Computed values

| Crystal | System | Theory | Smallest-magnitude principal value of the ¹⁷O hyperfine tensor [MHz] | ¹⁷O A-tensor eigenvalue of intermediate magnitude [MHz] | Principal component of A(¹⁷O) with the largest absolute value [MHz] | A_iso^core(¹⁷O) [MHz] |
|---|---|---|---|---|---|---|
| sapphire (aluminum(III) oxide) | N substitutional on O neighboring a Cu interstitial defect (N_O–Cu_i), charge +3, spin 3/2, about C1 symmetry, nucleus: O with 4 Al at 1.90 to 2.13 Å and 1 Cu at 1.92 Å, 2.74 Å from the atom with the most spin, mean of 2 alike | HSE | -3.80 | -4.30 | -31.8 | 7.31 |
| monoclinic hafnium(IV) oxide | In substitutional on Hf neighboring a H interstitial defect (In_Hf–H_i), charge +1, spin 1/2, about C1 symmetry, nucleus: O with 2 Hf at 2.06 to 2.09 Å and 1 In at 2.07 Å, 2.72 Å from the atom with the most spin | HSE | -1.12 | -1.16 | -17.9 | 4.57 |